DFT results

At the r2SCAN level, CaY$_2$ZrO$_6$ (R3, no. 146) (300 K) shows a lattice thermal conductivity of 9.3 W/(m K), an isotopically pure lattice thermal conductivity of 9.3 W/(m K), a lattice thermal conductivity in 100 nm grains of 5.0 W/(m K), a lattice thermal diffusivity of 3.9 mm²/s, an isochoric heat capacity of 2.37 MJ/(m³ K) and a heat capacity weighted anharmonic linewidth percent of frequency of 1.8. According to HSE06 with spin–orbit coupling, conduction-band electrons in GaTe (R$\bar{3}$m, no. 166) has a Seebeck coefficient at 900 K (doping 1e+18 per cm³) of -414 μV/K, a Seebeck coefficient at 900 K (doping 1e+19 per cm³) of -364 μV/K and a Seebeck coefficient at 900 K (doping 1e+20 per cm³) of -181 μV/K. According to r²SCAN with spin–orbit coupling, holes in the valence band of HgGaSbTe (R3m, no. 160) (remark: The undoped crystal's own electrons and holes change the coefficient by 10 μV/K or more up to 10¹⁸ per cm³ at 300 K, up to 10¹⁹ at 600 K and up to 10²⁰ at 900 K, and the second set's often at heavier doping and lower temperature too. Those values, of which some even have their sign reversed, hang on the gap, and on giving electrons and holes the same relaxation time. r2SCAN can close a real gap. HSE06 gives these bands a gap of 0.01 eV) has a Seebeck coefficient at 600 K (doping 1e+18 per cm³) of -51 μV/K, a Seebeck coefficient at 600 K (doping 1e+19 per cm³) of 102 μV/K and a Seebeck coefficient at 600 K (doping 1e+20 per cm³) of 130 μV/K. At the r2SCAN level, SrCuSbOSe$_2$ (P2$_1$/m, no. 11) shows an electronic permittivity of 9.48, an ionic permittivity of 34.0, a refractive index of 3.08, a birefringence of 1.072, a reflectance below the gap of 0.260 and an electronic polarisability of 22.5 Å³ per formula unit.